First-principles data

Task: estimate the DFT (r2SCAN) result for Al4Pt2Ru (R-3m) (-1% uniaxial strain along [0001]).
Answer: a 4.224 Å, cell length c 20.39 Å, ρ 9.472 g cm⁻³, mean nearest-neighbour (NN) spacing 2.531 Å, shortest Ru nearest-neighbour distance 2.606 Å and longest Ru bond length in the first coordination shell 2.968 Å

Task: estimate the DFT (r2SCAN) result for bcc V.
Answer: a 2.981 Å, ρ 6.383 g cm⁻³, mean nearest-neighbour (NN) spacing 2.582 Å, shortest V nearest-neighbour distance 2.582 Å and longest V bond length in the first coordination shell 2.582 Å
Measurements on it find a = 3.039 Å (bcc) and a density of 6 g/cm³ (bc cubic, 293 K).

Q: What does DFT (r2SCAN) give for B2PAs (P-4m2) (at 4 GPa)?
A: The a is 3.266 Å, the cell length c is 4.624 Å, the ρ is 4.294 g cm⁻³, the mean nearest-neighbour (NN) spacing is 1.984 Å, the shortest As nearest-neighbour distance is 2.036 Å and the longest As bond length in the first coordination shell is 2.036 Å.

Task: estimate the DFT (r2SCAN) result for Sn2PtCdO6 (Cmmm).
Answer: a 7.491 Å, unit cell dimension b 10.35 Å, cell length c 3.247 Å, ρ 8.454 g cm⁻³, mean nearest-neighbour (NN) spacing 2.066 Å and shortest O nearest-neighbour distance 2.003 Å

Task: estimate the DFT (r2SCAN) result for TaAlO4 (Cmmm).
Answer: a 6.380 Å, unit cell dimension b 6.497 Å, cell length c 2.987 Å, ρ 7.294 g cm⁻³, mean nearest-neighbour (NN) spacing 1.940 Å and mean Ta–neighbor distance (6 nearest neighbors) 1.979 Å
In the lab, TaAlO4 (alumotantite, Pbcn) shows a density of 7.47 g/cm³.

Task: estimate the DFT (r2SCAN) result for Hg3Mg4S6Se (R3m) (at 1 GPa).
Answer: a 4.089 Å, cell length c 70.03 Å, ρ 4.768 g cm⁻³, mean nearest-neighbour (NN) spacing 2.475 Å and Mg-site bond length averaged over the 4 nearest neighbours 2.460 Å

Task: estimate the DFT-PBEsol result for SbInS3 (P21/m).
Answer: a 6.596 Å, unit cell dimension b 3.823 Å, cell length c 9.587 Å, ρ 4.572 g cm⁻³, mean nearest-neighbour (NN) spacing 2.609 Å and lattice angle β of the conventional cell 91.06 degrees

Task: estimate the DFT (r2SCAN) result for ordered Sc0.5Ga0.5N (P3m1).
Answer: a 3.373 Å, cell length c 5.266 Å, ρ 4.568 g cm⁻³, mean nearest-neighbour (NN) spacing 1.990 Å, shortest Ga nearest-neighbour distance 1.946 Å and longest Ga bond length in the first coordination shell 2.022 Å